Task: estimate the HSE result for rhombohedral lanthanum gallate (R3̄c) ([0001]–[11̄00] shear strain: +1.8%) (remark: doubtful).
Answer: hole effective mass (harmonic mean over directions) 1.352 m_0

Task: estimate the LDA result for Na₂SnMoN₄ (I4̄) (remark: doubtful).
Answer: hole effective mass (harmonic mean over directions) 2.060 m_0

Task: estimate the LDA+SOC result for krypton (Fm3̄m) (at p = 2 GPa).
Answer: hole effective mass (harmonic mean over directions) 1.306 m_0

Task: estimate the GGA-PBEsol result for Li₂BeSiTe₄ (P1) (biaxial ε∥ = +3%, (001) plane) (remark: doubtful).
Answer: hole effective mass (harmonic mean over directions) 0.625 m_0

Task: estimate the r2SCAN+D3(BJ) result for C2H6N10O2 (P-1) (-1% biaxial strain in the (001) plane) (remark: doubtful).
Answer: hole effective mass (harmonic mean over directions) 4.598 m_0

Task: estimate the GGA-PBEsol result for La₃CuZrS₇ (P6₃).
Answer: hole effective mass (harmonic mean over directions) 1.161 m_0

Q: What does r2SCAN+D3(BJ) give for C₅H₁₀N₂O₅ (C2/c) (at p = 1 GPa) (remark: doubtful)?
A: The hole effective mass (harmonic mean over directions) is 8.165 m_0.

Task: estimate the r²SCAN result for PbHfS₃ (Pm3̄m) (remark: doubtful).
Answer: hole effective mass (harmonic mean over directions) 0.762 m_0

Q: What does AM05 give for MgHg₂ZnTe₄ (Pmm2)?
A: The hole effective mass (harmonic mean over directions) is 0.142 m_0.

Q: What does GGA-PBEsol give for Na2TlInCl4 (Imma) (remark: doubtful)?
A: The hole effective mass (harmonic mean over directions) is 1.669 m_0.

Task: estimate the SG4 result for CdMgSeTe (R3m).
Answer: hole effective mass (harmonic mean over directions) 0.252 m_0

Task: estimate the r²SCAN result for Cu₆Si₂O₇ (P2/c).
Answer: hole effective mass (harmonic mean over directions) 2.830 m_0

Q: What does GGA-PBEsol give for Sc₂In₂AlN₅ (R3m) (R3m atomic arrangement with 12% mixed pairs)?
A: The hole effective mass (harmonic mean over directions) is 0.595 m_0 and the E − E(R3̄m order, 0% unlike pairs) is 5.854 meV/atom.

Q: What does r²SCAN give for Na₂InH₅ (P4/mmm)?
A: The hole effective mass (harmonic mean over directions) is 0.740 m_0.

Task: estimate the TASK result for NaScSe₂ (P3m1) (same cell size and shape as CuScSe₂).
Answer: hole effective mass (harmonic mean over directions) 0.978 m_0

Q: What does AM05 give for Mg₂CdPbSeTe₃ (Pm)?
A: The hole effective mass (harmonic mean over directions) is 0.704 m_0.

Task: estimate the r2SCAN+D3(BJ) result for C₁₄H₄Cl₆N₄ (P1̄) (remark: doubtful).
Answer: hole effective mass (harmonic mean over directions) 3.868 m_0

Q: What does r2SCAN+D3(BJ) give for PN₂Cl₅ (P1) (remark: doubtful)?
A: The hole effective mass (harmonic mean over directions) is 5.075 m_0.

Task: estimate the mBEEF result for CsNaPo (P4/nmm).
Answer: hole effective mass (harmonic mean over directions) 0.936 m_0 and median energy of optical transitions 4.746 eV

Task: estimate the GGA-PBEsol result for Ba₂Sr₂SnGeS₈ (Pm).
Answer: hole effective mass (harmonic mean over directions) 0.534 m_0

Q: What does LDA give for ScCuS₂ (R3̄m)?
A: The hole effective mass (harmonic mean over directions) is 0.460 m_0.

Task: estimate the GGA-PBEsol result for Ag₂Al₂S₃Te (C2) (+1.6% axial strain in the [001] direction).
Answer: hole effective mass (harmonic mean over directions) 0.432 m_0, strain energy 0.662 meV/atom and applied uniaxial stress (σ > 0 for tension) 0.604 GPa

Task: estimate the LDA result for CdZn₅Se₄Te₂ (P31m) (biaxial ε∥ = -0.8%, (0001) plane).
Answer: hole effective mass (harmonic mean over directions) 0.216 m_0

Task: estimate the vdW-DF2 result for Pb₅ZnSe₆ (C2/m) (+3% uniaxial deformation along [001], cell otherwise fixed).
Answer: hole effective mass (harmonic mean over directions) 0.356 m_0

Task: estimate the r2SCAN+D3(BJ)-ATM result for Ca6SO2Br6 (P-31m) (on the lattice of Ca6SO2Cl6).
Answer: hole effective mass (harmonic mean over directions) 0.706 m_0

Task: estimate the GGA-PBEsol result for LuZnPO (R3̄m).
Answer: hole effective mass (harmonic mean over directions) 0.340 m_0, Voigt–Reuss–Hill shear modulus 62.34 GPa, VRH Young's modulus 158.2 GPa, C11 205.3 GPa and C12 83.24 GPa

Task: estimate the MS1 result for CaH2Te2 (P-3m1).
Answer: hole effective mass (harmonic mean over directions) 0.623 m_0

Task: estimate the GGA-PBEsol result for Ag₂CdSiS₂Se₂ (C2) (-0.8% axial strain in the [010] direction).
Answer: hole effective mass (harmonic mean over directions) 0.978 m_0, strain energy 0.145 meV/atom and applied uniaxial stress (σ > 0 for tension) -0.229 GPa

Q: What does GGA-PBEsol give for MgY2SiO6 (R-3) (remark: doubtful)?
A: The hole effective mass (harmonic mean over directions) is 1.957 m_0.

Q: What does GGA-PBEsol give for lithium hexafluoroplumbate (R3) (remark: doubtful)?
A: The hole effective mass (harmonic mean over directions) is 5.388 m_0.

Task: estimate the optB88-vdW result for PbZn₄Se₅ (I4̄m2).
Answer: hole effective mass (harmonic mean over directions) 0.784 m_0

Q: What does r²SCAN give for rhodochrosite (manganese carbonate) (+2% uniaxial deformation along [0001], cell otherwise fixed) (remark: doubtful)?
A: The hole effective mass (harmonic mean over directions) is 3.227 m_0.